First-principles data

Calculations on InGaTe2 (space group I222) (biaxially strained by +2% in the (010) plane) with PBEsol yield a calculated band gap Eg of 0.00 eV.